Computed values

1. Al1 Ga1 In2 O6 (space group P-6m2), neutral In-site vacancy (V_In), 30-site supercell, all Δμ = 0 relative to the elemental phases: DFT (PBEsol) defect formation energy 8.97 eV
2. In1 Na3 (space group I4/mmm), neutral In-site vacancy (V_In), Na-rich environment, 32 atoms per supercell: PET-OMat-S (machine-learned potential) defect formation energy 0.13 eV